[r²SCAN+rVV10 shifted to the HSE06 gap] C16H18CdN12O2S2 in P-1: direct absorption onset at α = 1 μm⁻¹ = 3.99 eV, computed E_onset − E_g = 0.03 eV, direct absorption onset at α = 10 μm⁻¹ = 4.04 eV, α_direct at λ = 589 nm = 0.00 per μm, ideal solar cell efficiency η (thickness L = 0.5 μm, direct absorption) = 0.0 %
[r²SCAN shifted to the HSE06 gap] monoclinic MgSeF6 in P21/c, monoclinic: direct absorption onset at α = 1 μm⁻¹ = 6.03 eV, computed E_onset − E_g = 0.07 eV, direct absorption onset at α = 10 μm⁻¹ = 6.08 eV, α_direct at λ = 589 nm = 0.00 per μm, ideal solar cell efficiency η (thickness L = 0.5 μm, direct absorption) = 0.0 %
[r²SCAN shifted to the HSE06 gap] tetragonal RbBC4N4 (rubidium tetracyanoborate) in I41/a, tetragonal: direct absorption onset at α = 1 μm⁻¹ = 7.94 eV, computed E_onset − E_g = 0.06 eV, direct absorption onset at α = 10 μm⁻¹ = 8.06 eV, α_direct at λ = 589 nm = 0.00 per μm, ideal solar cell efficiency η (thickness L = 0.5 μm, direct absorption) = 0.0 %
[r²SCAN shifted to the HSE06 gap] rhombohedral BaHfF6 (barium hexafluorohafnate) in R-3m, rhombohedral: direct absorption onset at α = 1 μm⁻¹ = 9.74 eV, computed E_onset − E_g = 0.44 eV, direct absorption onset at α = 10 μm⁻¹ = 9.88 eV, α_direct at λ = 589 nm = 0.00 per μm, ideal solar cell efficiency η (thickness L = 0.5 μm, direct absorption) = 0.0 %